DFT results

DFT (r2SCAN) run on SrMgIn2Al in I-4m2, neutral Al vacancy, 25-atom cell finished: density of states within about 0.4 eV of the Fermi level = 0.371 states/eV per atom
PET-OMAD-S (machine-learned potential) run on InTeS in Cmcm, Bi_{Te}, site fraction 1/12 finished: substitution energy = 0.5 eV
r²SCAN+SOC run on Sc2SiSe in Cmcm (remark: doubtful: it includes the strain energy of another functional's geometry) finished: formation energy = -1.4 eV per atom
optPBE-vdW run on LaPt3Sb in I4mm, neutral Sb interstitial, 25-atom cell finished: density of states within about 0.4 eV of the Fermi level = 0.480 states/eV per atom